YOF [Pnma, no. 62] by r2SCAN meta-GGA => α_V/3 at 300 K 8.9 ppm/°C, linear thermal expansivity α averaged over the range 300–1000 K 10.1 ppm/°C, fully quasi-harmonic thermal expansion coefficient at 300 K 9.3 ppm/°C, thermodynamic Gruneisen parameter (300 K) 1.36, thermal pressure coefficient γ_V at 300 K 3.4 MPa/K, zero-point volume expansion 0.71 % of volume